First-principles data

| crystal | symmetry | case | functional | result | experimental value |
|---|---|---|---|---|---|
| Ta2WCTe2 | P3m1 | - | r2SCAN+rVV10 | enthalpy of formation -0.21 eV per atom | - |
| Rb2AgO2 | C2/m | non-spin-polarized | r2SCAN | enthalpy of formation -0.89 eV per atom | - |
| tetragonal Pr4Ni3O10 | - | - | r2SCAN+U | mean atomic volume 11.9 Å^3/atom | - |
| MgBe3O4 | Pmn21 | - | a learned potential | ΔE from this crystal to the lowest-energy alternative found by structure search (both optimized with a machine-learned interatomic potential) 29 meV/atom | - |
| cubic Rb3Bi | Fm-3m | - | r2SCAN+rVV10 | mean atomic volume 44.0 Å^3/atom | - |
| CsAl(SO4)2 | P-3m1 | - | r2SCAN | magnetic moment per atom 0.00 μB per atom | - |
| AuTeI | P21/c | - | r2SCAN+rVV10 | magnetic moment per atom 0.00 μB per atom | - |
| rock-salt CaS | Fm-3m | - | HSEsol | calculated lowest direct bandgap 4.18 eV; ρ 2.66 g cm⁻³; ΔE vs. competing phases -378 meV/atom | smallest direct gap = 5.34 eV (NaCl type, single crystal, 2 K, direct gap at X point), density = 2.58 g/cm³ (oldhamite, specific gravity) |
| Ba4Cu3SnO9 | Pm-3n | - | r2SCAN | maximum local moment m_max 0.50 Bohr magnetons; μ_0M_s 0.00 T; E(lowest non-FM order) − E(FM) -74 meV per magnetic atom | - |
| MgNb2N4 | P41212 | - | r2SCAN | enthalpy of formation -1.12 eV per atom | - |
| UPdSb | P63mc | - | r2SCAN+rVV10 | ρ 11.18 g cm⁻³; ΔE vs. competing phases -44 meV/atom; cohesive energy (E_coh) 5.14 eV per atom; N(E_F) 0.19 per eV per atom | - |
| alpha-ThSiO4 | - | - | r2SCAN | G-modulus 60 GPa; Young modulus 163 GPa | - |
| NaZnFeF6 | P-31c | - | r2SCAN+U | mean atomic volume 11.7 Å^3/atom | - |
| BaPdF4 | Cmc21 | - | HSE06 | calculated band gap E_g 3.86 eV | - |
| CaLa2Cu2O6 | I4mm | - | r2SCAN | calculated lowest direct bandgap 0.69 eV | - |
| Cs2TlTaSe4 | I-42m | - | r2SCAN+rVV10 | magnetic moment per atom 0.00 μB per atom | - |